First-principles data

At the WC level, a 2D sheet of MoSe₂ (cell parameters taken from MoS₂) shows a calculated band gap of 1.38 eV.
According to DFT-LDA, NbLiS₂ in P6̄m2 (remark: doubtful: it includes the strain energy of another functional's geometry) has an energy of formation of -1.22 eV per atom.
According to DFT (PBE), Sn₂RbCsCl₆ in P4/mmm has a mean electron mass of 0.16 electron masses.
According to DFT (PBE), AlVNa₂O₄ in C2/m (NSP calculation) has a volume of 10.1 Å³ per atom.
At the DFT (PBE) level, SrI2 in Pnma (-0.75% uniaxial strain along [100]) shows a calculated band gap of 3.83 eV.
At the DFT (PBE) level, SnPbLa₂O₆ in R3̄ shows an elastic Debye temperature of 312.2 K.
At the DFT (PBEsol) level, LuNbO4 in P2/c (+1.5% biaxial strain in the (001) plane) shows a volume of 11.9 Å³ per atom.
At the optB88-vdW level, CuSbS₂ in Pnma shows a calculated band gap of 0.73 eV. In experiments on it, the band gap is 1.5 eV.